Crystal & System & Method & Remark & Result \\
\hline
Cl segregated at the Σ5 (210)[001] symmetric tilt grain boundary in fcc Cu & one segregated atom for every 0.86 nm² of boundary & r2SCAN & only its sign was checked against measurements & Rice-Wang change in the work of separation per solute atom (negative if embrittling) (solute at its most stable site on either fracture surface) -2.95 eV; change in the work of separation per area (solute at its most stable site on either fracture surface) -0.55 J/m² \\
interstitial F at the Σ9 (221)[1-10] symmetric tilt grain boundary in CsCl-type RuAl & one solute atom per 0.80 nm² & PBEsol & not checked against measurements & Rice-Wang change in the work of separation per solute atom (negative if embrittling) (solute left where the cleavage finds it) -2.31 eV \\